First-principles data

1. CSi5 [I-4m2], neutral Cu interstitial defect, cell size N_atoms = 30: DFT (LDA) DOS near EF (about ±0.4 eV) 0.155 states/eV per atom
2. GaSb, (110)-oriented surface, 4.4 Å thick film: PBE+D3 electron affinity 3.91 eV [experiment: electron affinity = 4.06 eV (single crystal, (110) face, photoelectric threshold minus gap)]
3. CrPtTe2 [P-3m1], (11-20)-oriented surface, 8.4 Å thick film: PET-OMat-S (machine-learned potential) specific surface energy 0.34 J m⁻²
4. rocksalt FRb [Fm-3m], (001)-oriented surface, 23.0 Å thick film: DFT-r2SCAN calculated band gap 5.72 eV [experiment: bulk FRb (Fm-3m): band gap = 10.4 eV]
5. AuCu3-type LaSn3: PET-OMAD-S (machine-learned potential) enthalpy of formation -0.58 eV per atom [experiment: formation enthalpy = -60.6 kcal/mol (AuCu3 type)]
6. 3R-MoSSe, free-standing 2D crystal, 1-layer-thick film: LDA (VWN) calculated lowest direct band-gap energy E_dir 1.675 eV
7. ordered In0.5Ga0.5S [P63mc], free-standing 2D crystal, 1-layer-thick film: r2SCAN+D3(BJ) hole effective mass (harmonic mean over directions) 3.453 mₑ
8. BN [Fmm2], free-standing 2D crystal, 1-layer-thick film: PBE0@PBE calculated band gap 6.33 eV [experiment: BN (hexagonal, P63/mmc): band gap = 5.9 eV (monolayer, 298 K, approximate value)]
9. wurtzite ZnTe [P63mc], (10-10) surface, 11.1 Å film: DFT-PBEsol mean NN distance 2.576 angstrom, vertical distance between the film's topmost and bottommost nuclei 9.100 angstrom, shortest interatomic distance d_min 2.512 angstrom
10. AuBiCuSn [P3m1], (11-20)-oriented surface, 8.9 Å thick film: DFT-PBEsol WF 4.46 eV
11. Co2Cu3 [Immm]: DFT-PBEsol enthalpy of formation 0.09 eV per atom
12. Ga2NP [Pmn21], (100)-oriented surface, 3.5 Å thick film: DFT-PBE electron affinity 2.64 eV
13. BaCdFSb [P4/nmm], (100)-oriented surface, 9.3 Å thick film: HSE06@PBE electron affinity 2.21 eV
14. NbS2 [I41/amd], (001)-oriented surface, 11.9 Å thick film: DFT-PBEsol WF 5.14 eV
15. tetragonal rutile O2Sn, (110)-oriented surface, 13.5 Å thick film: DFT (LDA) ionization potential 7.77 eV [experiment: O2Sn (P42/mnm): ionisation energy = 7.9 eV]
16. 4H-Ag [P63/mmc], (0001)-oriented surface, 4.7 Å thick film: DFT-PBE specific surface energy 0.86 J m⁻² [experiment: Ag (Fm-3m): mean surface energy = 1.13 J/m²]